Compound	Symmetry	System	Functional	Result
Pd9V5As7	Amm2, no. 38	-	GGA-PBE	formation energy -0.33 eV/atom
LaIr3Si2	P6/mmm	at 7.5 GPa	rev-vdW-DF2	density of states within about 0.2 eV of the Fermi level 0.233 states/eV per atom
ordered Mg1.5Cd0.5NI	Cmm2, no. 35	+1.6% uniaxial strain along [010]	PET-OMat-S (machine-learned potential)	volume 23.2 Å³/atom
Mn2MgSe3	Cmcm, no. 63	-1.5% biaxial strain in the (001) plane	GGA-PBE	net magnetic moment 0.00 μB/atom